DFT results

formula; space group; method; remark; density of electronic states g(E) within roughly 0.2 eV on either side of the Fermi level [states/eV per atom]
monoclinic IrCoGeSi; P21, no. 4; r2SCAN; doubtful; 0.226